DFT results

Q: What does GAM give for tetragonal Co₂PtPd(100) surface in P4/nmm (film 8.0 angstroms in thickness)?
A: The net magnetic moment is 1.17 μB per atom.

Q: What does HISS give for an ultrathin sheet of monoclinic Sn₃Se₃S in P2₁/m (2L)?
A: The calculated band gap is 0.66 eV.

Task: estimate the DFT (r2SCAN) result for In replacing Al (In_Al) in hexagonal LaGaAl in P6₃/mmc (substitution level 1/8).
Answer: lattice constant a 4.376 Å, lattice constant c 9.038 Å, mean distance from the doped site to its 3 nearest neighbours 2.612 Å and change in volume per atom 1.079 %

Q: What does r²SCAN+rVV10 give for tetragonal ZrNi₅Al₄ in P4/mmm?
A: The formation energy is -0.60 eV per atom.

Task: estimate the SOGGA11 result for orthorhombic Hf₃Cu₄Si₄ in Immm.
Answer: density of states within about 0.4 eV of the Fermi level 0.392 states/eV per atom

Task: estimate the HSEsol result for tetragonal Co₃Pt₅(110) surface in P4/mmm (film 3.8 angstroms in thickness) (remark: doubtful: it includes the strain energy of another functional's geometry).
Answer: surface energy 2.41 J/m²

Task: estimate the DFT-PBEsol result for tetragonal YTi₂Ru₃ in P4/mmm.
Answer: density of states within about 0.2 eV of the Fermi level 0.382 states/eV per atom, shear modulus (Hill average) 77.92 GPa, Young's modulus (Hill average) 205.0 GPa, elastic constant C11 347.5 GPa, elastic constant C12 98.32 GPa and elastic constant C13 115.3 GPa

Q: What does DFT-PBEsol give for rhombohedral NaZr₂AsTe₂ in R3̄m?
A: The lowest optical phonon at the zone centre (negative if imaginary) is 78.16 cm⁻¹.

Q: What does DFT-PBEsol give for tetragonal Ni₉In₂Sn in P4/mmm (remark: doubtful: two programs disagree under PBEsol)?
A: The density of states within about 0.4 eV of the Fermi level is 1.106 states/eV per atom.

Q: What does DFT (LDA) give for tetragonal In₄Sn(101) surface in P4/nbm (film 9.2 angstroms in thickness)?
A: The work function is 4.04 eV.

Task: estimate the mTASK result for monoclinic Al₅GaNP₃As₂ in Pm.
Answer: hole mass (harmonic mean over directions) 0.344 m_e

Q: What does N12 give for RbMnSe2 in I-4m2?
A: The density of states within about 0.2 eV of the Fermi level is 0.505 states/eV per atom, the mean Fermi velocity is 2.935 10⁵ m/s, the spin polarisation near the Fermi level is 93.43 % and the largest spin moment on one atom is 3.556 μB.

Task: estimate the DFT (LDA) result for a neutral Sb vacancy (8-fold site) in Rb6AlSb3 in P21/m (40-atom cell) (remark: doubtful: the moment doesn't fit the electron count, so bands are partly filled on this k-mesh).
Answer: net spin moment of the cell 0.738 μB and largest spin moment on one atom 0.220 μB

Task: estimate the DFT (r2SCAN) result for Li replacing Mg (Li_Mg) (site 1 of 2) in tetragonal CaMg₆Y in P4/mmm (substitution level 1/24).
Answer: lattice constant a 6.705 Å, lattice constant c 4.647 Å, mean distance from the doped site to its 12 nearest neighbours 3.333 Å and change in volume per atom 0.014 %

Q: What does DFT (r2SCAN) give for Ca2PtSi in P21/m?
A: The volume is 24.5 Å³ per atom.

Task: estimate the PET-OMAD-S (machine-learned potential) result for a neutral Hf vacancy (13-fold site) in Hf5Se4 in I4/m (27-atom cell, Hf-rich).
Answer: formation energy 1.41 eV